{"compound": "In5As11O24", "space_group": "C2", "method": "HSE06", "theoretical VBM–CBM gap [eV]": 4.26}
{"compound": "VPS3", "space_group": "C2/m", "system": "transition: Néel", "method": "HSE06 fit to orders, Monte Carlo", "Néel temperature from HSE06 energy mapping [K]": 296}
{"compound": "Co2Rh3", "space_group": "P-3m1", "method": "r2SCAN", "total magnetic moment per atom [μB per atom]": 0.00}
{"compound": "PbMgCd4O2(OH)6F4", "space_group": "Pm", "method": "r2SCAN+rVV10", "cell volume per atom [Å³ per atom]": 10.8}